First-principles data

Task: estimate the vdW-DF-C09 result for KAu3Sn3(100) surface in No. 59 (4.7 Å slab) (remark: doubtful: it includes the strain energy of another functional's geometry).
Answer: surface energy 0.76 J/m^2

Q: What does DFT (r2SCAN) give for In2GaAs3(110) surface in No. 20 (17.0 Å slab) (remark: doubtful: it includes the strain energy of another functional's geometry)?
A: The surface energy is 0.91 J/m^2.

Task: estimate the HSEsol result for the (001) surface of Ti5C4O in Immm (22.8 Å film) (remark: doubtful: it includes the strain energy of another functional's geometry).
Answer: surface energy 3.87 J/m^2

Q: What does DFT (r2SCAN) give for Hf3NbCN2(010) surface in No. 44 (11.3 Å slab)?
A: The surface energy is 1.59 J/m^2.

Q: What does optB88-vdW give for CrB-type YGe(110) surface (3.9 Å slab) (remark: doubtful: it includes the strain energy of another functional's geometry)?
A: The surface energy is 1.62 J/m^2.

Q: What does DFT (r2SCAN) give for Na2Nb2Se3S(11-20) surface in No. 156 (7.0 Å slab)?
A: The surface energy is 1.08 J/m^2.

Q: What does DFT-PBEsol give for CsAcS2(11-20) surface in No. 166 (8.9 Å slab)?
A: The surface energy is 0.59 J/m^2.

Q: What does HSE12 give for LiBaGaP2(100) surface in No. 12 (16.2 Å slab) (remark: doubtful: it includes the strain energy of another functional's geometry)?
A: The surface energy is 0.93 J/m^2.

Task: estimate the DFT-PBEsol result for Nb4CoAs(101) surface in No. 124 (5.9 Å slab).
Answer: surface energy 2.34 J/m^2

Q: What does PET-OMat-S (machine-learned potential) give for Ag5SnSe6(010) surface in No. 12 (11.6 Å slab)?
A: The surface energy is 0.36 J/m^2.

Q: What does DFT (LDA) give for HfSeTe(001) surface in No. 216 (10.9 Å slab) (remark: doubtful: it includes the strain energy of another functional's geometry)?
A: The surface energy is 0.53 J/m^2.

Q: What does BLYP give for HfNi3Zn2(10-10) surface in No. 164 (10.8 Å slab) (remark: doubtful: it includes the strain energy of another functional's geometry)?
A: The surface energy is 1.59 J/m^2.

Task: estimate the hybrid DFT (HSE06) result for the (110) surface of V2Ru2Ga in Cmcm (11.9 Å film) (remark: doubtful: it includes the strain energy of another functional's geometry).
Answer: surface energy 2.97 J/m^2

Q: What does DFT (r2SCAN) give for the (010) surface of Pd3Au4Cu in C2/m (8.0 Å film)?
A: The surface energy is 1.38 J/m^2.

Q: What does DFT-PBEsol give for CsNaSb(100) surface in No. 139 (5.5 Å slab)?
A: The surface energy is 0.25 J/m^2.

Q: What does DFT (LDA) give for the (010) surface of Ag3BrI2 in Imm2 (6.7 Å film) (remark: doubtful: it includes the strain energy of another functional's geometry)?
A: The surface energy is 0.17 J/m^2.

Task: estimate the PET-OMat-S (machine-learned potential) result for the (001) surface of K2HgTe2 in C2/m (8.4 Å film).
Answer: surface energy 0.06 J/m^2

Q: What does TM give for BaAu6Ge(11-20) surface in No. 166 (10.2 Å slab) (remark: doubtful: it includes the strain energy of another functional's geometry)?
A: The surface energy is 0.97 J/m^2.

Q: What does PET-OMAD-S (machine-learned potential) give for AgCu4Zn5(101) surface in No. 123 (11.2 Å slab)?
A: The surface energy is 1.53 J/m^2.

Task: estimate the TM result for scheelite-type LuVO4(101) surface in No. 88 (13.5 Å slab) (remark: doubtful: it includes the strain energy of another functional's geometry).
Answer: surface energy 1.25 J/m^2

Task: estimate the PET-MAD-S 1.6 (machine-learned potential) result for Fr4OCl2(100) surface in No. 139 (8.7 Å slab).
Answer: surface energy 0.13 J/m^2

Q: What does r²SCAN+D4 give for AgAl3(100) surface in No. 129 (8.6 Å slab)?
A: The surface energy is 1.15 J/m^2.

Q: What does DFT (r2SCAN) give for CrCo5Al4(110) surface in No. 123 (8.0 Å slab) (remark: doubtful: it includes the strain energy of another functional's geometry)?
A: The surface energy is 2.52 J/m^2.

Task: estimate the r²SCAN+SOC result for In3Al2N4As(11-20) surface in No. 160 (3.5 Å slab) (remark: doubtful: it includes the strain energy of another functional's geometry).
Answer: surface energy 0.82 J/m^2

Q: What does MEAM (force field) give for Mn5Co(100) surface in No. 65 (7.0 Å slab)?
A: The surface energy is 1.65 J/m^2.

Q: What does DFT (r2SCAN) give for Cu8Se(100) surface in No. 139 (11.7 Å slab)?
A: The surface energy is 1.05 J/m^2.

Q: What does vdW-DF3-opt2 give for ordered HgSe0.2Te0.8(010) surface in No. 8 (9.1 Å slab) (remark: doubtful: it includes the strain energy of another functional's geometry)?
A: The surface energy is 0.21 J/m^2.

Task: estimate the hybrid DFT (HSE06) result for Ag4Al(110) surface in No. 87 (9.0 Å slab) (remark: doubtful: it includes the strain energy of another functional's geometry).
Answer: surface energy 1.03 J/m^2

Task: estimate the DFT-PBEsol result for the (010) surface of NbTi5C6 in C2/m (13.8 Å film).
Answer: surface energy 3.86 J/m^2

Task: estimate the SevenNet-l3i5 (machine-learned potential) result for C14 NbMn2(10-10) surface (4.1 Å slab).
Answer: surface energy 2.45 J/m^2

Task: estimate the hybrid DFT (HSE06) result for the (010) surface of AgZnGaS3 in Cm (9.5 Å film).
Answer: surface energy 0.35 J/m^2

Q: What does DFT (r2SCAN) give for the (101) surface of Hf4CuGa in P4/mcc (6.1 Å film)?
A: The surface energy is 1.96 J/m^2.